First-principles data

gas-phase dissociation TaEtCl2 → TaEtCl + Cl
functional: ωB97M-V//ωB97X-D3(BJ)
remark: not checked against measurements; a ground state's spin is unsure
bond dissociation energy at 0 K: 4.66 eV

titanium-doped HfO<sub>2</sub> in the polar Pca2_1 phase, Ti on 6.25% of cation sites, (111) film at +2% biaxial strain, one quasi-random Hf30Ti2O64 cell, single domain, axis 1 the long one and 3 along the polarization as counted from fluorite
functional: r²SCAN
remark: not checked against measurements
elastic modulus C11: 192 GPa
elastic modulus C22: 372 GPa
elastic modulus C33: 373 GPa
elastic modulus C23: 105 GPa
elastic modulus C13: 32 GPa
elastic modulus C12: 63 GPa

inward transport of carbon atoms at the (111)-oriented iridium surface, 1.7 C atoms/nm², from its most stable site on the surface to that up to 2.15 Å deep
functional: BEEF-vdW + harmonic transition-state theory on rescaled rev-vdW-DF2 geometries and vibrations
log10 k (k in s⁻¹) at 200 °C: -4.7
log10 k (k in s⁻¹) at 300 °C: -1.6
log10 k (k in s⁻¹) at 400 °C: 0.6

amorphous Ga2O3, O atom (bonded to 3 Ga; 2.69 Å from the defect) at an O vacancy holding two H (charge +2; as one H on metal and a hydroxyl; the missing O was bonded to 3 Ga; nearest metals Ga at 1.8 Å, Ga at 1.9 Å, Ga at 2.2 Å, Ga at 2.8 Å and Ga at 2.9 Å)
functional: LAK on r2SCAN geometries
remark: such values missed their lab check; a learned potential made the glass
¹⁷O quadrupolar coupling constant C_Q: 5.30 MHz

reaction [SbF<sub>3</sub>(OH)<sub>3</sub>]⁻ + HF ⇌ [SbF<sub>4</sub>(OH)<sub>2</sub>]⁻ + H<sub>2</sub>O in aqueous solution
functional: DLPNO-CCSD(T)/CBS//B3LYP-D4 plus ωB97M-V/SMD solvation with no outer waters
remark: not checked against measurements, and ωB97M-V/SMD's mean absolute error on binding constants is 8.1 log units
log K at 25 °C: 5.6

aqueous conversion of [ScCl(OH)(H2O)4]⁺ (octahedral, singlet) to [ScCl(OH)(H2O)5]⁺ (pentagonal bipyramidal, singlet), balanced by liquid water
functional: LC-ωPBE-D3(BJ)/SMD//B3LYP-D4 with no outer waters
remark: not checked against measurements
ΔG° at 25 °C: 23.5 kJ mol⁻¹

hydroxylated α-cristobalite SiO<sub>2</sub>(101) (single silanols, 4.9 OH/nm²), In atom (bonded to 3 Cl, and to O of the surface) of intact adsorbed InCl3, coverage 0.61 per nm²
functional: PBEsol ΔSCF on r2SCAN+rVV10 geometries
remark: not checked against measurements
XPS chemical shift of In 3d5/2 vs. In bonded to 3 Cl in InCl<sub>3</sub>(g): -1.46 eV

freestanding (101)-oriented HfO<sub>2</sub> thin film 8 cation layers thick, cut from the ferroelectric orthorhombic Pca2_1 phase, polar axis c, with 1 × (OH⁻ added on the positive face and H⁺ added on the negative face) per 36 Å² cell
functional: r2SCAN+rVV10
remark: not checked against measurements
avg. O bond length (O CN = 2, positive polar face): 2.02 Å
average Bader charge of 2-fold coordinated O on the positive polar surface: -1.28 e
avg. O bond length (O CN = 3, positive polar face): 2.16 Å
average Bader charge of 3-fold coordinated O on the positive polar surface: -1.32 e
mean distance from OH to its 2 neighboring cations at the surface with positive polarization charge: 2.20 Å
mean q<sub>Bader</sub> of OH bound to 2 cations (P+ surface): -0.69 e

alpha-alumina (R-3c), oxygen-site fluorine neighboring an oxygen monovacancy, charge -1
functional: r²SCAN
remark: leaves out electrons in basins with no nucleus
avg. Bader charge (2 O sites, 3.7 Å from defect center): -1.67 e
Bader charge of one O atom 4.2 Å from the defect center: -1.71 e
Bader charge of one O atom 4.3 Å from the defect center: -1.70 e

aqueous Si(OSiH<sub>3</sub>)<sub>3</sub>-OH + HF reaction (Si–O cleavage, SiO<sub>2</sub> cluster model), 3 further explicit waters, etchant at 1 mol/L, associative path
functional: DLPNO-CCSD(T)/CBS//B3LYP-D4 plus ωB97M-V/SMD solvation
remark: this method missed its lab check
ΔG<sub>RC</sub> relative to isolated reactants (T = 25 °C): 28.3 kJ mol⁻¹
G<sub>rel</sub> of the 1st TS (Si–F formation with 2-fold H transfer, 25 °C, separated reactants as reference): 73.2 kJ mol⁻¹
Gibbs free energy of the first intermediate (adduct) relative to the separated reactants at 25 °C: 60.6 kJ mol⁻¹
Gibbs free energy of TS2 (2 H transfers) relative to the separated reactants at 25 °C: 67.9 kJ mol⁻¹
ΔG(separated reactants → adduct Int2) at 25 °C: 30.3 kJ mol⁻¹
relative Gibbs energy of TS3 (Si-O scission, 25 °C, separated reactants = 0): 44.7 kJ mol⁻¹

amorphous indium gallium zinc oxide with an atomic ratio of In:Ga:Zn = 2:1:3, In atom (bonded to 6 O; 3.30 Å from the defect) at an O vacancy holding two H (charge 0; as two H on metals; the missing O was bonded to 1 In and 2 Zn; nearest metals Zn at 2.2 Å, In at 2.2 Å, Zn at 2.4 Å, In at 2.9 Å and Zn at 3.2 Å)
functional: LAK on r2SCAN geometries
remark: such values missed their lab check, which had only other elements; a learned potential made the glass
¹¹⁵In quadrupolar coupling constant C_Q: -146 MHz

a 2-atom Ir cluster on bare RuO2(110), lowest form found, unreacted with the surface
functional: RPBE
remark: the same calculation in r2SCAN+rVV10 missed its lab check; rests on an intact structure that is metastable against reacting with the surface; the slab's magnetism may be an artefact
energy released per atom when isolated adatoms aggregate into the cluster (positive if exothermic): 0.48 eV
reaction energy for cluster(N) → cluster(N−1) + isolated adatom, all adsorbed: 0.95 eV
formation energy per atom with respect to bulk metal: 2.43 eV
energy released per atom on forming the adsorbed cluster from free gas-phase atoms (positive if exothermic): 4.10 eV

the gas-phase reaction [GeI2]2 → 2 GeI2
functional: ωB97M-V//PBE0-D3(BJ)
remark: not checked against measurements
dissociation enthalpy (T = 298 K): 88.5 kJ mol⁻¹
ΔG<sub>rxn</sub> at 298 K and 1 bar: 36 kJ mol⁻¹
ΔG<sub>rxn</sub> at 500 K and 1 bar: -4 kJ mol⁻¹
ΔG<sub>rxn</sub> at 700 K and 1 bar: -43 kJ mol⁻¹

gas-phase Ni(CO)(PF<sub>3</sub>) fragmentation yielding Ni(PF<sub>3</sub>) and CO
functional: B2GP-PLYP-D3(BJ)//ωB97X-D3(BJ)
remark: not checked against measurements
bond dissociation energy at 0 K: 2.13 eV

copper (Cu) (Fm-3m), free-standing 1.86 nm thick (111) film, 9 atomic layers, with 9 O atoms/nm² adsorbed in an ordered layer on the top face
functional: r²SCAN
remark: not checked against measurements; magnetic here, unlike the bulk, perhaps spuriously
[E(slab + n O) − E(slab) − (n/2) E(O<sub>2</sub>)]/n without ZPE: -1.14 eV

amorphous indium gallium zinc oxide with an atomic ratio of In:Ga:Zn = 4:1:1, O atom (bonded to 3 In and 1 Ga; 2.90 Å from the defect) at interstitial H (charge -1; as H on metal; nearest metals In at 1.9 Å, In at 2.2 Å, In at 2.5 Å, In at 2.6 Å and Zn at 3.2 Å)
functional: LAK on r2SCAN geometries
remark: such values missed their lab check; a learned potential made the glass; usually not the lowest form at this charge; includes a lasting rearrangement of the glass
¹⁷O quadrupolar coupling constant C_Q: -3.04 MHz

Si(100)-(2×1), with one NH2 and one H on each dimer, and every NH2 on the same side of the row, band of the Si-H stretch of SiH bonded to three Si (2 modes per cell) at the reacting site before the step N-H* + MoO2Cl2 → N-MoO2Cl* + HCl, 1.2 nm² cell
functional: rev-vdW-DF2
harmonic vibrational frequency (intensity-weighted average): 2049 1/cm

GeCl4 adsorbed on bare RuAl(110), coverage 1.00 per nm², reacted: split into GeCl (on Ru) and 3 × Cl (on Al and Ru), 3 Ge-Cl bonds opened
functional: r2SCAN+rVV10
adsorption energy contribution from nonlocal vdW correlation: -0.67 eV

2H-tungsten disulfide, tungsten-site bismuth
functional: HSE06
closest bismuth–sulfur distance, charge state 0: 2.58 Å
off-center displacement of Bi (charge state 0): 0.12 Å
closest bismuth–sulfur distance, charge state -1: 2.60 Å
off-center displacement of Bi (charge state -1): 0.10 Å
closest bismuth–sulfur distance, charge state -2: 2.63 Å
off-center displacement of Bi (charge state -2): 0.05 Å

hcp cobalt (P6<sub>3</sub>/mmc), fluorine interstitial migration, path: the lowest for long-range travel
functional: PBEsol
remark: a rival form or path lies close; the same calculation in RPBE missed its lab check
ΔP<sub>min</sub>, lowest principal value of the transition-state elastic dipole tensor less the orientational average of the ground-state one (P > 0 for expansion): -3.9 eV
middle eigenvalue of ΔP = P<sub>saddle</sub> − ⟨P<sub>ground</sub> state⟩, with ⟨ ⟩ the average over orientations (positive for lattice expansion): 1.1 eV
largest principal value of the saddle-point elastic dipole tensor relative to the orientationally averaged ground-state dipole tensor (positive for lattice expansion): 2.4 eV

amorphous indium gallium zinc oxide with an atomic ratio of In:Ga:Zn = 1:3:6, Ga atom (bonded to 4 O; 2.86 Å from the defect) at interstitial H (charge -1; as a hydroxyl; nearest metals Zn at 2.4 Å, Zn at 2.5 Å, Ga at 2.8 Å, Ga at 2.9 Å and Zn at 2.9 Å)
functional: HSE06 on r2SCAN geometries
remark: such values missed their lab check; a learned potential made the glass; it may ionize in a larger cell; metals trap two of the electrons, and in HSE06 such forms are almost never as stable as charge +1
⁷¹Ga C_Q: 19.1 MHz

COOH* → COH* + O* on Rh(111)
functional: harmonic transition-state theory on RPBE//rev-vdW-DF2
log10(k<sub>f</sub>/s⁻¹) at 200 °C: -4.8
log10(k<sub>f</sub>/s⁻¹) at 300 °C: -1.7
log10(k<sub>f</sub>/s⁻¹) at 400 °C: 0.5
base-10 logarithm of the per-site reverse rate constant in s⁻¹ at 300 °C and unit coverages: -1.6

hydrogenated amorphous silicon carbide (SiC:H) with 42% H (modelled as Si40C44H60), reaction Si-H + NH3 → Si-NH2 + H2 of one molecule with one Si-H bond, at one 1.5 Å bond picked for a low transition state, with the attacked Si bonded to 1 H and 3 C, and the leaving H to 1 Si
functional: r2SCAN+rVV10
remark: the glass is a bond-switching model
zero-point vibrational energy correction for the pre-reactive complex with respect to the separated molecule and glass: 0.07 eV
ZPE of products minus ZPE of reactants (free gas and empty glass as reactants, by-product removed to the gas phase): -0.18 eV

amorphous indium gallium zinc oxide with an atomic ratio of In:Ga:Zn = 3:1:2, O atom (bonded to 3 Ga at 1.87 to 2.01 Å), defect-free, quenched sample 3
functional: HSE06 on r2SCAN geometries
remark: such values missed their lab check; a learned potential made the glass
¹⁷O quadrupolar coupling constant C_Q: 5.25 MHz